| Formula | Space group | Theory | Remark | Result | measured |
|---|---|---|---|---|---|
| Cu2YLaO4 | P-3m1 | SevenNet-l3i5+D3(BJ) (machine-learned potential) | - | elastic stiffness constant C44 8.46 GPa; νH 0.398 | - |
| Pb2CdSnTe4 | R-3m | PBEsol | - | elastic stiffness constant C44 24.88 GPa; νH 0.318; polycrystalline longitudinal elastic wave velocity vl 3.110 km/s; transverse acoustic velocity vT in polycrystalline form 1.606 km/s; Debye temperature derived from elastic moduli 170.2 K | - |
| SnCuSbTe | R3m | PET-MAD-S 1.6 (machine-learned potential) | - | elastic stiffness constant C44 13.77 GPa; νH 0.327; polycrystalline longitudinal elastic wave velocity vl 3.452 km/s; transverse acoustic velocity vT in polycrystalline form 1.751 km/s; Debye temperature derived from elastic moduli 187.6 K | - |
| AgK2LiO2 | I4/mmm | PET-OMat-S (machine-learned potential) | - | elastic stiffness constant C44 7.58 GPa; νH 0.320; polycrystalline longitudinal elastic wave velocity vl 4.032 km/s; transverse acoustic velocity vT in polycrystalline form 2.077 km/s; Debye temperature derived from elastic moduli 253.0 K | - |
| zircon-type BTaO4 | - | PET-OMAD-S (machine-learned potential) | - | elastic stiffness constant C44 155.5 GPa; νH 0.267; polycrystalline longitudinal elastic wave velocity vl 7.795 km/s; transverse acoustic velocity vT in polycrystalline form 4.397 km/s; Debye temperature derived from elastic moduli 704.5 K | - |
| Cu2Mg2Ba3As4 | P-3m1 | PET-OMat-S+D3(BJ) (machine-learned potential) | - | elastic stiffness constant C44 37.26 GPa; νH 0.222; polycrystalline longitudinal elastic wave velocity vl 4.359 km/s; transverse acoustic velocity vT in polycrystalline form 2.606 km/s; Debye temperature derived from elastic moduli 292.1 K | - |
| NaCdP | P63/mmc | PET-OMAD-S (machine-learned potential) | - | elastic stiffness constant C44 15.25 GPa; νH 0.258; polycrystalline longitudinal elastic wave velocity vl 3.693 km/s; transverse acoustic velocity vT in polycrystalline form 2.108 km/s; Debye temperature derived from elastic moduli 248.6 K | - |
| Zn2CdMgS4 | P-42m | SevenNet-0 (machine-learned potential) | - | elastic stiffness constant C44 32.62 GPa; νH 0.330; polycrystalline longitudinal elastic wave velocity vl 5.031 km/s; transverse acoustic velocity vT in polycrystalline form 2.535 km/s; Debye temperature derived from elastic moduli 300.3 K | - |
| Ga5In2As6Sb | R3m | PET-OMAD-S (machine-learned potential) | - | elastic stiffness constant C44 24.77 GPa; νH 0.279; empirically estimated Vickers hardness 4.455 GPa; polycrystalline longitudinal elastic wave velocity vl 4.212 km/s; transverse acoustic velocity vT in polycrystalline form 2.331 km/s; Debye temperature derived from elastic moduli 264.0 K | - |
| Sn5STe4 | R-3m | PBEsol | - | elastic stiffness constant C44 49.72 GPa; νH 0.255; polycrystalline longitudinal elastic wave velocity vl 3.703 km/s; transverse acoustic velocity vT in polycrystalline form 2.124 km/s; Debye temperature derived from elastic moduli 227.6 K | - |
| Ta6C3N | R3 | MACE-MPA-0 (machine-learned potential) | - | elastic stiffness constant C44 128.6 GPa; νH 0.310; polycrystalline longitudinal elastic wave velocity vl 5.698 km/s; transverse acoustic velocity vT in polycrystalline form 2.989 km/s; Debye temperature derived from elastic moduli 426.0 K | - |
| PbKSb | P63mc | PET-MAD-S 1.6+D3(BJ) (machine-learned potential) | - | elastic stiffness constant C44 17.35 GPa; νH 0.247; polycrystalline longitudinal elastic wave velocity vl 2.701 km/s; transverse acoustic velocity vT in polycrystalline form 1.566 km/s; Debye temperature derived from elastic moduli 155.3 K | - |
| AuInSn2 | P4mm | PET-OMAD-S (machine-learned potential) | - | elastic stiffness constant C44 6.74 GPa; νH 0.453; polycrystalline longitudinal elastic wave velocity vl 2.650 km/s; transverse acoustic velocity vT in polycrystalline form 0.774 km/s; Debye temperature derived from elastic moduli 92.02 K | - |
| VFe4Pd | F-43m | PBEsol | doubtful | elastic stiffness constant C44 131.9 GPa; maximum local spin moment 1.754 μB; νH 0.259; polycrystalline longitudinal elastic wave velocity vl 6.330 km/s; transverse acoustic velocity vT in polycrystalline form 3.612 km/s; Debye temperature derived from elastic moduli 525.7 K | - |
| HfPd2Ag | P4/mmm | HSE06 | - | elastic stiffness constant C44 66.87 GPa | - |
| HgAsP | P3m1 | PET-OMAD-S (machine-learned potential) | - | elastic stiffness constant C44 9.25 GPa; νH 0.224 | - |
| vanadium hemicarbide | P-31m | PET-OMat-S (machine-learned potential) | - | elastic stiffness constant C44 114.8 GPa; νH 0.304; polycrystalline longitudinal elastic wave velocity vl 8.150 km/s; transverse acoustic velocity vT in polycrystalline form 4.325 km/s; Debye temperature derived from elastic moduli 647.3 K | VC0.5 (alloy, orthorhombic, Pbcn): Debye temperature = 490 K (calorimetric) |
| In2RuZr6 | P-62m | SevenNet-l3i5 (machine-learned potential) | - | elastic stiffness constant C44 23.08 GPa; νH 0.437; polycrystalline longitudinal elastic wave velocity vl 3.862 km/s; transverse acoustic velocity vT in polycrystalline form 1.290 km/s; Debye temperature derived from elastic moduli 155.4 K | - |
| Zn2PdHf | P4/mmm | SevenNet-0 (machine-learned potential) | - | elastic stiffness constant C44 43.74 GPa; νH 0.367; polycrystalline longitudinal elastic wave velocity vl 4.367 km/s; transverse acoustic velocity vT in polycrystalline form 1.999 km/s; Debye temperature derived from elastic moduli 263.9 K | - |
| NbHf2C2 | R-3m | PET-OMAD-S (machine-learned potential) | - | elastic stiffness constant C44 114.6 GPa; νH 0.232; polycrystalline longitudinal elastic wave velocity vl 5.483 km/s; transverse acoustic velocity vT in polycrystalline form 3.239 km/s; Debye temperature derived from elastic moduli 443.7 K | - |
| CuAg | R-3m | PET-OMAD-S (machine-learned potential) | - | elastic stiffness constant C44 39.34 GPa; νH 0.358; polycrystalline longitudinal elastic wave velocity vl 4.317 km/s; transverse acoustic velocity vT in polycrystalline form 2.032 km/s; Debye temperature derived from elastic moduli 281.3 K | - |
| TiRhCuGa | F-43m | HSE06 | - | elastic stiffness constant C44 83.67 GPa; νH 0.383 | - |
| VNbC | P4/nmm | PET-MAD-S 1.6 (machine-learned potential) | - | elastic stiffness constant C44 118.9 GPa; νH 0.258; polycrystalline longitudinal elastic wave velocity vl 7.750 km/s; transverse acoustic velocity vT in polycrystalline form 4.423 km/s; Debye temperature derived from elastic moduli 636.3 K | - |
| AlGa3N2P2 | P3m1 | MACE-MPA-0 (machine-learned potential) | - | elastic stiffness constant C44 35.18 GPa; νH 0.292; empirically estimated Vickers hardness 6.063 GPa; polycrystalline longitudinal elastic wave velocity vl 5.725 km/s; transverse acoustic velocity vT in polycrystalline form 3.102 km/s; Debye temperature derived from elastic moduli 407.1 K | - |
| GaSc3LaN5 | R3m | PET-OMat-S (machine-learned potential) | - | elastic stiffness constant C44 53.01 GPa; νH 0.373; polycrystalline longitudinal elastic wave velocity vl 6.462 km/s; transverse acoustic velocity vT in polycrystalline form 2.912 km/s; Debye temperature derived from elastic moduli 422.6 K | - |
| TiZr3Hf2N6 | P-62m | SevenNet-l3i5 (machine-learned potential) | - | elastic stiffness constant C44 118.2 GPa; νH 0.287; polycrystalline longitudinal elastic wave velocity vl 7.043 km/s; transverse acoustic velocity vT in polycrystalline form 3.851 km/s; Debye temperature derived from elastic moduli 563.7 K | - |
| Ti4RuPd | P4/mmm | HSE06 | - | elastic stiffness constant C44 92.99 GPa; νH 0.277; polycrystalline longitudinal elastic wave velocity vl 6.354 km/s; transverse acoustic velocity vT in polycrystalline form 3.529 km/s; Debye temperature derived from elastic moduli 470.4 K | - |
| Lu4SiGe3O14 | R-3m | MACE-MPA-0 (machine-learned potential) | - | elastic stiffness constant C44 120.9 GPa; νH 0.266; polycrystalline longitudinal elastic wave velocity vl 6.619 km/s; transverse acoustic velocity vT in polycrystalline form 3.737 km/s; Debye temperature derived from elastic moduli 561.1 K | - |
| Ga2Cu2SrBa | P-3m1 | MACE-MPA-0 (machine-learned potential) | - | elastic stiffness constant C44 21.31 GPa; νH 0.316; polycrystalline longitudinal elastic wave velocity vl 3.327 km/s; transverse acoustic velocity vT in polycrystalline form 1.726 km/s; Debye temperature derived from elastic moduli 193.7 K | - |
| AuBa2O4 | I4/mmm | SevenNet-l3i5 (machine-learned potential) | - | elastic stiffness constant C44 33.72 GPa; νH 0.314; polycrystalline longitudinal elastic wave velocity vl 4.440 km/s; transverse acoustic velocity vT in polycrystalline form 2.314 km/s; Debye temperature derived from elastic moduli 298.7 K | - |
| GaAuHf4N2 | P-6m2 | PET-MAD-S 1.6 (machine-learned potential) | - | elastic stiffness constant C44 91.45 GPa; νH 0.261; polycrystalline longitudinal elastic wave velocity vl 4.553 km/s; transverse acoustic velocity vT in polycrystalline form 2.589 km/s; Debye temperature derived from elastic moduli 342.7 K | - |
| LuRhAu2 | P4/mmm | PET-OMat-S (machine-learned potential) | - | elastic stiffness constant C44 74.80 GPa; νH 0.331; polycrystalline longitudinal elastic wave velocity vl 3.636 km/s; transverse acoustic velocity vT in polycrystalline form 1.826 km/s; Debye temperature derived from elastic moduli 233.7 K | - |